{"compound": "Sc₈As₄S₃", "space_group": "C2/m", "system": "substitutional W impurity at the Sc site (next to 2 As and 3 S), site fraction 1/16", "method": "r²SCAN", "unit cell dimension a [Å]": 10.57, "b-axis lattice constant [Å]": 10.59, "lattice constant c [Å]": 7.470, "mean distance between the dopant and its 5 nearest neighbours [Å]": 2.563, "atomic volume change ΔΩ/Ω0 [%]": -1.609}
{"compound": "BeZn₃S₄", "space_group": "P-43m", "method": "r²SCAN", "polycrystalline Poisson's ratio ν (Hill average)": 0.284, "aggregate compressional wave velocity VP [km/s]": 6.034, "polycrystalline transverse sound velocity [km/s]": 3.313, "ΘD (elastic) [K]": 418.1}
{"compound": "RuAgO₄", "space_group": "P-1", "method": "r²SCAN", "formation enthalpy [eV atom⁻¹]": -0.6}
{"compound": "LaYLu4N6", "space_group": "C2", "method": "WC", "remark": "doubtful: it includes the strain energy of another functional's geometry", "mixing energy relative to LaY₅N₆ and LaLu₅N₆ in the C2/m structure [meV/atom]": 4.770}
{"compound": "LaRhPdSbAs", "space_group": "P4/nmm", "method": "SevenNet-0 (machine-learned potential)", "lowest zone-center optical phonon frequency (negative if imaginary) [cm^-1]": 23.31}
{"compound": "Ta₂Mn₃Ge", "space_group": "P6₃/mmc", "system": "neutral vacant Ta site, 36-atom simulation cell", "method": "HSE12s", "density of states within about 0.4 eV of the Fermi energy [states/eV per atom]": 0.621, "near-EF spin polarization [%]": 10.63, "total spin moment per cell [μB]": 62.71, "largest atomic spin magnetic moment [μB]": 3.970}
{"compound": "Sc₂CoAl₈", "space_group": "P4/mmm", "method": "r2SCAN+SOC", "density of states within about 0.4 eV of the Fermi energy [states/eV per atom]": 0.306}
{"compound": "La₂Pd₂Pb", "space_group": "P4/mbm", "system": "substitutional Au impurity at the Pd site, site fraction 1/12", "method": "PBEsol", "substitution energy E_sub [eV]": 0.0}
{"compound": "Ga₄Se₃S", "space_group": "P-6m2", "system": "substitutional Cd impurity at the Ga site (site 2 of 4), Cd doping level: 12.5%", "method": "rVV10", "remark": "doubtful", "total spin moment per cell [μB]": 0.314, "largest atomic spin magnetic moment [μB]": 0.125}
{"compound": "TaNbFe₂B₂", "space_group": "Amm2", "method": "HSE06", "density of states within about 0.4 eV of the Fermi energy [states/eV per atom]": 0.233, "near-EF spin polarization [%]": -18.82, "largest atomic spin magnetic moment [μB]": 2.945}
{"compound": "double perovskite Ba₂InTaO₆", "system": "substitutional Lu impurity at the Ba site, site fraction 1/8", "method": "PBEsol", "substitution energy E_sub [eV]": 2.2}
{"compound": "BaMnF₄", "space_group": "Cmc2₁", "system": "(010) surface plane, 22.6 Å thick layer", "method": "r2SCAN+rVV10", "remark": "not the ground state", "magnetization M [μB/atom]": 0.8}